First-principles data

compound  symmetry  functional  result
AgInSe₂  P2₁  DFT (r2SCAN)  mean distance from Se to its 4 nearest neighbours 2.641 Å
Hg6Cd2SeS3Te4  Pm  DFT (r2SCAN)  mean distance from Se to its 4 nearest neighbours 2.707 Å; mean distance from S to its 4 nearest neighbours 2.624 Å
Cu8Te3SeS4  P1  DFT-PBEsol  mean distance from Se to its 4 nearest neighbours 2.388 Å
Mg2Hg4S2Te3Se  P1  hybrid DFT (HSE06)  mean distance from Se to its 4 nearest neighbours 2.652 Å
AgCu₂AsSe₂S₂  Fmm2  DFT (r2SCAN)  mean distance from Se to its 4 nearest neighbours 2.462 Å
ordered Hg₀.₂Zn₀.₈S₀.₂Te₀.₅Se₀.₃  C2  DFT (r2SCAN)  mean distance from Se to its 4 nearest neighbours 2.543 Å; mean distance from Te to its 4 nearest neighbours 2.656 Å
ordered CdSe₀.₁₂₅S₀.₃₇₅Te₀.₅  Pm  DFT-PBEsol  mean distance from Se to its 4 nearest neighbours 2.668 Å; mean distance from S to its 4 nearest neighbours 2.585 Å
CaBiTeSeBr  C2/m  DFT (r2SCAN)  mean distance from Se to its 4 nearest neighbours 2.975 Å; mean distance from Te to its 4 nearest neighbours 3.093 Å